DFT results

the gas-phase dissociative ionization e⁻ + Si(OH)2(OEt) → Si(OH)2⁺ + OEt + 2 e⁻
functional: r²SCAN-D4//ωB97X-D3(BJ)
remark: not checked against measurements; a structure keeps a stray imaginary mode
thermochemical threshold Eth(0 K): 11.70 eV

Ir (Fm-3m), isolated 1.36 nm thick (110) slab, 10 atomic layers, 300 K, current along [001]
functional: r2SCAN meta-GGA
remark: not checked against measurements
width-normalized ballistic conductance: 20.5 G₀/nm
specific ballistic conductance Gb/A: 1.16 ×10¹⁵ S/m²
ballistic conductance per unit area normalised by its bulk value: 0.576
conductivity relative to bulk at the same constant relaxation time: 0.283

Cl_O in a-InGaZnO4 (cooling rate 3 K/ps), at an O site originally bonded to Ga at 1.88 Å, Zn at 2.02 Å, Zn at 2.10 Å, In at 2.29 Å
functional: DD-PBE0
remark: a learned potential made the glass; not checked against measurements; one site in one model; includes a lasting rearrangement of the glass
E_CBM - E(1+/1-): -0.58 eV

bcc Mo(110) / D019 Al3Y(0001) junction, listed from the bottom up, matched at 20:4 surface cells, strained by up to 2.4%, each crystal's close-packed rows turned from the last one's by 24°
functional: LAK + Landauer transport
remark: the same calculation in r2SCAN missed its lab check on sharp joins of pure metals; an idealized interface
resistance-area product: 2.08 fΩ m²
mean electron reflection probability for incidence from the lower Mo: 74.2 %
mean R for electrons entering the interface from the upper Al3Y: 46.9 %
specific Landauer conductance (per unit area): 0.2916 ×10¹⁵ S/m²

one Cu atom on free-standing monolayer 1H-TaS2 with one S vacancy in the upper face
functional: rev-vdW-DF2
remark: not checked against measurements
penetration barrier from above, relative to the landing site: 2.75 eV
penetration barrier from below, relative to the landing site: 2.29 eV

aqueous [Si(C2O4)(OH)4]²⁻ ion, octahedral, singlet, ligand bound by 2 carboxyl O; ligand, in any protonation state: oxalate
functional: ωB97M-V/SMD//B3LYP-D4 with 12 explicit outer waters
total intrinsic atomic orbital (IAO) charge on the outer waters: -0.56 e

freestanding (001)-oriented monoclinic ZrO2 (P21/c) thin film with a thickness of 6 cation layers, 2×1 cell, bare
functional: r²SCAN+rVV10
remark: not checked against measurements
average surface M–O_2c bond length: 1.97 angstrom
average q_Bader of surface O bound to 2 cations: -1.23 e
average surface M–O_3c bond length: 2.13 angstrom
average q_Bader of surface O bound to 3 cations: -1.34 e
average surface M–O_4c bond length: 2.24 angstrom
average q_Bader of surface O bound to 4 cations: -1.38 e

dried a-SiO2 slab with a free OH coverage of 1.4 nm⁻² and strained Si exposed at the surface, O atom (in C6H15O3Si; bonded to C and Si; accepting an H bond from O) of reacted Si(OEt)4 (split into C6H15O3Si (on O) and C2H5O (on Si)), coverage 0.69 per nm²
functional: PBEsol ΔSCF on r²SCAN+rVV10 geometries
remark: its lab check passed, but had no case like this; one small patch, and a learned potential made the glass; the surface is metastable, as it has a lower form; other products may be lower
O 1s core ionization energy (relative to the vacuum level of the surface with no adsorbate, calibrated using one experimental peak): 538.25 eV
XPS chemical shift of O 1s from the substrate component: 0.07 eV

clean TiN(100) surface, ordered monolayer of the carboxylic acid C7H6O2 (R-COOH → RCOO* + ½ H2, R = phenyl), 3.2 molecules per nm², 2 per cell
functional: rev-vdW-DF2
remark: this kind of calculation missed its lab check
d_SAM (top uncoated-surface atom to top adsorbate atom, excl. H): 6.9 angstrom

amorphous In-Ga-Zn-O (In:Ga:Zn = 4:2:3), O atom (bonded to 2 In and 2 Zn; 2.98 Å from the defect) at interstitial H (charge +1; as a hydroxyl; nearest metals Zn at 2.3 Å, In at 2.4 Å, Ga at 2.5 Å, Zn at 2.7 Å and In at 3.0 Å)
functional: LAK on r²SCAN geometries
remark: such values missed their lab check; a learned potential made the glass; includes a lasting rearrangement of the glass
¹⁷O quadrupolar coupling constant C_Q: -2.12 MHz

O-covered Mo(110) (0.50 ML, threefold sites, 2×1), N atom (bonded to N, and to 2 Mo of the surface) of intact adsorbed N2O, coverage 0.89 per nm²
functional: r²SCAN+rVV10
remark: at best metastable, as a reacted form is lower
nitrogen–nitrogen bond length: 1.33 angstrom
shortest N–Mo bond length to the surface: 2.07 angstrom
longest N–Mo bond length to the surface: 2.08 angstrom
vertical position with respect to the top non-H surface atom prior to adsorption: 0.4 angstrom

yttrium–germanium co-doped tetragonal ZrO2 (P42/nmc), on 6.25% and 3.12% of cation sites respectively, with 1.56% of O sites vacant as compensation, stress-free, one quasi-random Zr29Y2GeO63 cell
functional: DFT (PBEsol)
remark: the same calculation in r2SCAN+rVV10 missed its lab check
mean static dielectric constant at fixed strain: 36.5
lowest eigenvalue of the clamped static dielectric tensor: 23.6
intermediate principal clamped static permittivity ε^S: 40.6
highest principal static relative permittivity at constant strain: 45.4